DFT results

ThAs$_2$ (space group P4/nmm), (111) surface plane; DFT-r2SCAN; specific surface energy 0.79 J/m²
GdIrSn (space group P-62m); DFT-r2SCAN; ΔH$_f$ -0.87 eV atom⁻¹
AlRuSc$_2$ (space group Fm$\bar{3}$m); r2SCAN+rVV10; density ρ 5.15 g/cm^3; E$_{compound}$ − E$_{competing}$ phases 65 meV atom⁻¹; cohesive energy E$_c$ 5.27 eV atom⁻¹; total density of states (TDOS) at E$_F$ 0.53 per eV per atom
CaTl$_2$O$_4$ (space group Fd$\bar{3}$m), ion: Ca, by: vacancy, directions: 3; r2SCAN (on a learned potential's structures, which DFT didn't relax again where its forces were small, with any size correction from that potential's own relaxations); E$_m$ (Ca vacancy, 3D) 0.46 eV
Sr2NbMo3P4 (space group P42/mcm); DFT-PBE; density ρ 5.61 g/cm^3; E$_{compound}$ − E$_{competing}$ phases 103 meV atom⁻¹; cohesive energy E$_c$ 5.00 eV atom⁻¹; total density of states (TDOS) at E$_F$ 0.52 per eV per atom
AlSrNaTeO$_6$ (space group F$\bar{4}$3m); DFT-HSE06; theoretical lowest direct bandgap 3.20 eV
Pd/Ir/Ru(0001) (ε = −1.5%, T = 25 °C, p = 10 Pa); RPBE (remark: counted from water less hydrogen); energy of O(ads) 1.84 eV
Pb$_2$CaO$_5$ (space group C2/c), (021) surface plane; r2SCAN+rVV10; specific surface energy 0.89 J/m²
SnS:Na (N_Na = 10^18.41 cm⁻³, T$_{growth}$ = 300 °C, anion share = 1); HSE (33% exact exchange); acceptor energy level 0.00140 eV
ReP$_2$ (space group C2/m), (20$\bar{1}$) surface plane; DFT-r2SCAN; workfunction 5.20 eV
SiO2: α-quartz with 1 C and 2 H added, in charge state +2, structure 6ff23d; PBEsol; E − E$_{initial}$ -0.06 eV
NiRb$_2$F$_6$ (space group Fm$\bar{3}$m); r2SCAN+U; ΔH$_f$ -2.42 eV atom⁻¹
PtLu$_3$TeI$_2$ (space group R3m); optB86b-vdW; net magnetic moment μ 0.00 Bohr magnetons per atom
GaNiZr (space group P$\bar{6}$2m), (11$\bar{2}$1) surface plane; DFT-r2SCAN (remark: on the ZrNi side of (11−21), nearest to Ni); dissociative chemisorption energy of CH$_4$ with fragments on neighbouring sites at the r²SCAN level -0.96 eV
HfCaF$_6$ (space group Fm$\bar{3}$m); DFT-r2SCAN; volume per atom 19.2 Å³/atom
Na5(N3)Cl4 (space group C2/m), start: r²SCAN; GW (G0W0 from r2SCAN); theoretical VBM–CBM gap 7.36 eV